Computed values

At the PBE+D3(BJ) level, ZrTaSe4 (space group P-3m1) (on the lattice of ZrPtSe4) shows an average nearest-neighbor distance ⟨dNN⟩ of 2.649 Å and a mean distance between the tantalum site and the 6 closest atoms of 2.631 Å. At the r2SCAN level, Ta3NbN4 (space group C2) (+1.12% shear strain between [010] and [100]) shows an average nearest-neighbor distance ⟨dNN⟩ of 2.211 Å, a shortest Nb–neighbor distance in the first coordination shell of 2.215 Å and a maximum distance from Nb to its first-shell neighbors of 2.281 Å. At the PBE level, CsH2AsO4 (space group P21/m) (+1% uniaxial strain along [100], other dimensions held) shows an average nearest-neighbor distance ⟨dNN⟩ of 1.519 Å, a shortest Cs–neighbor distance in the first coordination shell of 3.199 Å and a maximum distance from Cs to its first-shell neighbors of 3.758 Å. According to PBE+D3(BJ), HfZrSe4 (space group P-3m1) (+1.2% shear strain between [1-100] and [11-20]) has an average nearest-neighbor distance ⟨dNN⟩ of 2.671 Å, a shortest Zr–neighbor distance in the first coordination shell of 2.679 Å and a maximum distance from Zr to its first-shell neighbors of 2.688 Å.